formula; case; theory; remark; Bader atomic charge on the reacting Hf centre at the saddle point [e]; Bader atomic charge on the reacting Al centre at the saddle point [e]; Bader atomic charge on the reacting C centre at the saddle point [e]; Bader atomic charge on the reacting O centre at the saddle point [e]; Bader atomic charge on the reacting H centre at the saddle point [e]
hydroxylated monoclinic HfO2(-111), with 2.3 terminal OH and 2.3 bridging OH per nm²; "reaction O-AlMe2* + H2O → O-AlMe(OH)* + CH4 (co-reactant's ligand exchange; following O-H* + AlMe3 → O-AlMe2* + CH4; the grafted Al is bonded to one O and one OH of the surface), 1.31 nm² cell"; r2SCAN+rVV10; charges from the smooth valence density; 2.68; 2.39; -0.56; -1.26; 0.42